crystal & symmetry & system & theory & remark & result \\
\hline
a-InGaZnO (In:Ga:Zn = 1:2:1) & - & O atom (bonded to 1 In, 2 Ga and 1 Zn at 1.94 to 2.10 Å) (the higher in coupling of 2 such), pristine structure from quench run 8 & r2SCAN with semicore states & such values missed their lab check; a learned potential made the glass; the sign means little, as η is near 1 & NQCC C_Q for ¹⁷O -2.07 MHz \\
a-InGaO (In:Ga = 2:1) & - & O atom (of a hydroxyl; neighbours Ga at 1.93 Å (which has 5 O), In at 2.21 Å (6 O), Ga at 2.34 Å (5 O); H at 0.983 Å; 0.98 Å from the defect) at interstitial H (charge +1; as a hydroxyl; nearest metals Ga at 2.4 Å, In at 2.6 Å, Ga at 2.8 Å, Ga at 2.9 Å and In at 3.0 Å) & r2SCAN with half a core hole & such values missed their lab check; a learned potential made the glass & chemical shift of the O K absorption edge onset vs. the same atom with the defect absent 1.48 eV; defect-induced shift of the same atom's O K-edge absorption centroid 1.20 eV \\
tetragonal SrTiO3 & I4/mcm & Ru on Ti's site, charge -1, spin 1/2, about C4h symmetry, nucleus: Ti with 6 O at 1.90 to 1.99 Å, 3.88 Å from the atom with the most spin, mean of 4 alike & HSE06 hybrid DFT & hardly checked against measurements for such a metal; some of the distortion may be the host's own & principal titanium-47 hyperfine parameter closest to zero 0.55 MHz; principal value of A(⁴⁷Ti) with the second-largest magnitude 0.89 MHz; ⁴⁷Ti principal hyperfine coupling constant (largest in magnitude) 1.30 MHz; core contribution to A_iso(⁴⁷Ti) 0.15 MHz \\
tetragonal NbP & #109 & freestanding 0.67 nm (100) film, 4 layers of atoms, upper face decorated with ordered chlorine adatoms (2.6 nm⁻²), J ∥ [001], T = 300 K & r2SCAN meta-GGA & not checked against measurements & ballistic Landauer conductance per unit width at μ − EF = -0.2 eV 1.21 G₀/nm; ballistic Landauer conductance per unit width at μ − EF = -0.1 eV 1.79 G₀/nm; ballistic Landauer conductance per unit width at μ − EF = +0.1 eV 1.78 G₀/nm; ballistic Landauer conductance per unit width at μ − EF = +0.2 eV 1.53 G₀/nm \\
amorphous SiO2 slab bearing 4.1 OH per square nanometer of surface & - & band of the symmetric C-H stretch of CH3 bonded to C (mixed with the symmetric C-H stretch of CH2 bonded to two C; one mode per cell) at the reacting site before the step O-H* + O-Si(nPr)Cl2* → (O)2Si(nPr)Cl* + HCl (earlier: Si(nPr)Cl3 binds at O-H and loses Cl as HCl), cell area 1.5 nm² & DFT (PBEsol) & not checked against measurements; one small patch, and a learned potential made the glass & surface-normal component of the infrared intensity per cell 0.7 km/mol \\
amorphous In-Ga-Zn oxide (In:Ga:Zn = 1:1:2) & - & O atom (bonded to 3 In and 1 Zn; 3.49 Å from the defect) at an O vacancy (charge +2; the missing O was bonded to 1 In and 2 Ga; nearest metals Ga at 1.8 Å, In at 2.4 Å, Ga at 2.7 Å, Ga at 3.2 Å and In at 3.6 Å) & r2SCAN meta-GGA & such values missed their lab check; a learned potential made the glass & NQCC C_Q for ¹⁷O 1.77 MHz; electric field gradient asymmetry parameter 0.31 \\
monoclinic ZrO2 & P21/c & C on O's site, on the O site with 3 Zr neighbours at a mean 2.09 Å, net spin 0 μB at charge +4 and 1 μB at charge +3 & DD-r2SCAN & it has rearranged away from the named sites & configuration-coordinate difference ΔQ between the q = +4 and q = +3 equilibrium geometries 2.30 amu^½ Å; maximum atomic displacement between charge states +4 and +3 0.20 Å \\
amorphous In-Zn oxide (In:Zn = 1:1) & - & Zn atom (bonded to 4 O at 1.93 to 2.05 Å), defect-free, quenched sample 6 & r2SCAN with semicore states & such values missed their lab check; a learned potential made the glass & zinc-67 quadrupolar coupling C_Q 18.4 MHz \\
amorphous InGaZnO4 & - & In atom (neighbours O at 2.07, 2.11, 2.19, 2.27, 2.28 and 2.33 Å; nearest metal Zn at 2.99 Å; 6.43 Å from the defect) at an O vacancy holding one H (charge 0; as H on metal; the missing O was bonded to 1 In, 2 Ga and 1 Zn; nearest metals Ga at 1.8 Å, Zn at 2.1 Å, In at 2.3 Å, Ga at 2.4 Å and In at 3.3 Å) & LAK on r2SCAN geometries & a learned potential made the glass; it may ionize in a larger cell; this form is never the stable one in HSE06 & site-projected s spin magnetisation (PAW sphere) 0.002 electrons; atomic p spin population (PAW sphere) 0.000 electrons; l = 2 spin population in the atom's PAW augmentation sphere 0.000 electrons \\
orthorhombic HfO2 & #29 & complex formed by Si on the Hf site and Ta on the Hf site (Si_Hf–Ta_Hf), lowest-energy structure taken separately for each charge & r2SCAN meta-GGA & not checked against measurements & lowest of the three principal elastic dipole components, charge -1, Fermi level pinned to the VBM (positive = lattice dilation) -4.2 eV; intermediate principal value of the elastic dipole tensor (positive = expansive) for charge state -1, Fermi level at the VBM 6.9 eV; largest principal value of the elastic dipole tensor in charge state -1 with the Fermi level at the VBM (positive for lattice expansion) 7.9 eV \\
4H-SiC & #186 & Ca on the Si site (Ca_Si), 4H polytype, charge 0, spin 1, on the quasi-cubic site of Si, about Cs symmetry, nucleus: Si with 4 C at 1.87 to 1.89 Å, 4.49 Å from the atom with the most spin, mean of 2 alike & HSE06 hybrid DFT & the isotropic part lacks core polarization & ²⁹Si isotropic hyperfine coupling constant -4.55 MHz; A_dip(²⁹Si) (A∥ = A_iso + 2A_dip) -1.05 MHz \\
bare hexagonal La2O3(0001) & - & etch step ClF3(g) → ClF2 (on 3 La) + F (on 3 La), with the surface's La-O, La-O, La-O and O-O formed, and La-O parted (ClF3 breaking its Cl-F bond), 1.20 nm² cell & r2SCAN+rVV10 & not checked against measurements; other bonds change too & reaction energy ΔEr (product relative to isolated reactants) -4.51 eV \\
Bi_1 on Au(100) & - & - & transition-state theory on PBEsol with r2SCAN+rVV10's prefactor & the same calculation in r2SCAN+rVV10 missed its lab check on barriers & k_hop per path along the easiest direction (T = 25 °C) 0.0042 s⁻¹; k_hop per path along the easiest direction (T = 100 °C) 3.6 s⁻¹; k_hop per path along the easiest direction (T = 250 °C) 7900 s⁻¹; k_hop per path along the easiest direction (T = 400 °C) 570000 s⁻¹ \\
(110) facet of CuCl & - & ligand transfer Cl* + Zn(CH3)2 → CH3* + ZnCl(CH3), which hands CH3 to a top Cu atom (originally bonded to 3 Cl), 1.60 nm² surface cell & ωB97M-V//r2SCAN+rVV10 & r2SCAN+rVV10 missed its lab check on barriers; a lower path may exist; the whole slab distorted, so it may not be the real surface & Ea from the adsorbed state 0.71 eV; TS energy relative to separated reactants 0.40 eV; barrier for the reverse step, starting from the adsorbed products 0.54 eV \\
cubic Ru & #225 & under uniaxial compression along [100], all other stress components relaxed & r2SCAN meta-GGA & run without spin, though a magnetic state lies lower at the highest stress; past the first instability in r2SCAN & separation r(Ru–Ru) of the neighboring atoms pulled apart most under compression to 16% strain 2.886 Å \\
stibnite Sb2S3 & Pnma & interstitial Ru & HSE06 hybrid DFT & - & shortest Ru–S bond length, q = +6 2.17 Å; shortest Ru–S bond length, q = +3 2.42 Å; shortest Ru–S bond length, q = +2 2.44 Å; shortest Ru–S bond length, q = -2 2.30 Å; shortest Ru–S bond length, q = -4 2.25 Å \\
(100) facet of LiF & - & ligand transfer F* + Al(C2H5)3 → C2H5* + AlF(C2H5)2, which hands C2H5 to a top Li atom (originally bonded to 5 F), 1.18 nm² surface cell & RPBE//r2SCAN+rVV10 & not checked against measurements & adsorption energy of the unreacted molecule (negative = exothermic) 0.06 eV; overall reaction energy, separated reactants to separated products 1.76 eV; energy change from the separated reactants to the products as adsorbed, desorption not included 1.87 eV; product desorption energy -0.11 eV \\
zincblende AlAs & #216 & complex formed by an As monovacancy and a H interstitial (V_As–H_i), charge -2, atom: Al with 1 H at 1.84 Å, 2 Al at 2.66 to 2.67 Å and 3 As at 2.67 to 2.92 Å, part of the defect & PBEsol ΔSCF on r2SCAN geometries & such values missed their lab check, which had only other elements; one k-point can split like atoms by about 0.3 eV & ΔBE(Al 2p) vs. defect-free bulk -1.01 eV \\
tetragonal AlTiN2 & #141 & bound P–vacancy pair, with the vacancy on the N site,, P adjacent to 3 Al and 3 Ti & r2SCAN+rVV10 on rescaled r2SCAN geometries & not checked against measurements; the small cell strains the interstitial, raising its energy & binding energy Eb between the vacancy and the P interstitial (zero-point vibrations omitted, positive if binding is favourable) 6.44 eV; Eb(P–vacancy) for interstitial P (positive = bound, incl. r²SCAN ZPE) 6.44 eV \\
alpha-quartz GeO2 & #152 & Hf on the Ge site (Hf_Ge), charge +1, spin 1/2, about C1 symmetry, nucleus: Ge with 4 O at 1.73 to 1.76 Å, 3.59 Å from the atom with the most spin & HSE06 hybrid DFT & the isotropic part lacks core polarization & smallest-magnitude principal value of the ⁷³Ge hyperfine tensor 1.15 MHz; intermediate-magnitude principal value of the ⁷³Ge hyperfine tensor 1.30 MHz; largest-magnitude principal value of the ⁷³Ge hyperfine tensor 1.34 MHz \\
the reaction Ir(CH2CHCH2)3* → Ir(CH2CHCH2)2(CH2CHCH)* + H* on Ir(211) precovered with 7.7 CO per nm² & - & 1.82 nm² cell & rev-vdW-DF2 & this method missed its lab check on clean surfaces' barriers; any barrier to entering the layer is left out & transition-state energy referenced to the vapour-phase reactant -1.76 eV \\
a shorted capacitor of wurtzite Al0.67Sc0.33N (0001) between Ti-ended TiN(111) electrodes & - & 8 cation planes thick, ordered alloy with zigzag chains of the rarer cation, rock-salt TiN strained to fit the film, single domain, with 1/3 O added for each outermost cation at its top interface, polarized away from the top interface, at the interface that the polarization points toward & r2SCAN+rVV10 & not checked against measurements; the electrode is strained by up to 5.6%; an interface reacted & interfacial separation (outermost film cations to first electrode plane) 2.62 Å; buckling Δz of the first electrode plane 0.20 Å; net charge of the nearer electrode half by Bader partitioning, normalised to interface area -0.23 e/nm²; average atoms-in-molecules (AIM) charge q(N) of the film's outermost nitrogen -2.23 e; maximum height of the film's N atoms above its outermost cation plane -0.54 Å \\
a-InGaO (In:Ga = 1:5) & - & Ga atom (neighbours O at 1.84, 1.87 and 1.87 Å; H at 1.62 Å; nearest metal Ga at 2.78 Å; 1.62 Å from the defect) at an O vacancy holding one H (charge +1; as H on metal; the missing O was bonded to 1 In and 2 Ga; nearest metals Ga at 1.9 Å, Ga at 2.1 Å, In at 2.2 Å, Ga at 3.6 Å and Ga at 3.6 Å) & r2SCAN ΔSCF & not checked against measurements; a learned potential made the glass; without the cell's charged background, about 0.2 eV higher per unit of positive charge & Ga 2p BE shift vs. mean Ga BE of the defect-free film 0.07 eV \\
Co_Si at the coherent C54-TiSi2(001)/O-terminated SiO2(0001) (α-quartz) interface & - & one solute atom per 0.59 nm², matched at 1:1 surface cells, rotated by 0.1°, SiO2 strained by -2.9% and -3.4%, with a the shortest axis and c the longest & r2SCAN meta-GGA & this method missed its lab check; an idealized interface, with no sites tried inside the SiO2; may depend strongly on the coverage; the host has moments that may be an artifact; the conductor would break within itself first; the fracture surfaces are metastable; the bare oxygen-rich face may have a lower form & Rice-Wang change in work of separation per solute atom, solute on the TiSi2 fracture surface (negative if embrittling) -0.68 eV; W_sep(segregated) − W_sep(clean) per unit area, solute on the TiSi2 fracture surface -0.18 J/m² \\
N on O's site with added H near the interface of amorphous HfO2 on amorphous In2O3 & - & 2.3 Å into the amorphous In2O3 from interface 1 & r2SCAN meta-GGA & one site in one model; a metastable level in HSE06; the glass itself may hold the carrier; the passivant doesn't stay bonded at the defect; includes a wider rearrangement of the stack; the same calculation in HSE06 missed its lab check & defect level (+4/+3) above EV of a-In2O3 0.51 eV; defect level (+3/+2) above EV of a-In2O3 0.92 eV \\
a free-standing (111) film of 6 cation layers cut from polar orthorhombic (Pca21) ZrO2 & - & polar axis c, with 1 × (OH⁻ added on the positive face and H⁺ added on the negative face), doped with 2 Al for Zr and 1 O vacancy per 46 Å² cell, dopants in the outermost cation layer at the polarization's positive face & PBEsol on r2SCAN+rVV10 geometries & not checked against measurements; includes a lasting rearrangement of the host & solution energy E_sol with respect to α-alumina and monoclinic ZrO2 0.459 eV per Al \\
orthorhombic Si2N2O & #36 & Ni on the Si site (Ni_Si), charge 0, spin 2, about C1 symmetry, nucleus: Si with 1 O at 1.61 Å and 3 N at 1.71 to 1.76 Å, 3.1 Å from the atom with the most spin & DD-PBE0 on HSE06 geometries & - & integrated spin magnetization in the atom's Voronoi volume 0.003 electrons \\
a-InGaZnO (In:Ga:Zn = 3:1:1) & - & O atom (bonded to 1 In, 1 Ga and 2 Zn at 1.97 to 2.14 Å), pristine structure from quench run 7 & r2SCAN with semicore states & such values missed their lab check; a learned potential made the glass & NQCC C_Q for ¹⁷O -1.81 MHz \\
α-Al2O3 & #167 & Si on the Al site (Si_Al), net magnetization 0 μB (q = -1), 1 μB (q = -2) & HISS & it has rearranged away from the named sites; from an extrapolated curve; such barriers missed their lab check, and real ones can be far lower & Marcus electron-capture barrier, q = -1 0.28 eV \\
F-doped 2H-WS2 (P63/mmc, 6.25% of S sites substituted, 2.3×10²¹ cm⁻³) & - & bulk layered material, dopants in the neutral charge state, periodically repeated, pristine-host r2SCAN+rVV10 cell, Cs (m) point symmetry at the dopant site, without SOC & r2SCAN on r2SCAN+rVV10 geometries & not checked against measurements; another form is close in energy, and other methods may prefer it & computed mean height above the valence band edge of the majority-spin impurity band in the forbidden gap 0.24 eV; computed energy of the in-gap impurity band bottom in the majority-spin channel with respect to the valence band edge 0.06 eV; computed height of the majority-spin in-gap dopant band top above the VB edge 0.37 eV; degree of filling of the spin-majority impurity band in the forbidden gap 100 %; weight of the majority-spin in-gap impurity states on the F site 7 %; combined contribution of the sites adjacent to the F dopant to the spin-majority defect band in the gap 74 % \\
cubic W & #229 & Mo randomly substituted for W, concentration of 25.0 per 100 host sites & DFT (PBEsol) & - & closest Mo···Mo contact 2.71 Å; d_min(Mo–W) 2.71 Å; closest W···W contact 2.71 Å \\
HfO2 on InGaZnO4 (both amorphous) & - & O atom (bonded to 1 H at 0.97 Å, 1 Ga at 1.94 Å, 1 Zn at 2.06 Å and 1 In at 2.29 Å; bonded to the added H; 5.5 Å into the amorphous InGaZnO4 from the interface) at an O vacancy with added 2 H (charge +2; 5.1 Å into the amorphous InGaZnO4 from the interface) in a stack & PBEsol ΔSCF on HSE06 geometries & atoms' shifts narrowly missed their lab check; one small model of the interface; includes a wider rearrangement of the stack; the passivant doesn't stay bonded at the defect & O 1s chemical shift from the average binding energy in the bulk-like region of the amorphous InGaZnO4 in the absence of the defect 2.25 eV; initial-state component of the O 1s binding-energy shift, referenced to the average peak position inside the pristine a-InGaZnO4 1.66 eV; final-state shift ΔEFS(O 1s) vs. the mean line inside a-InGaZnO4 without the defect 0.59 eV \\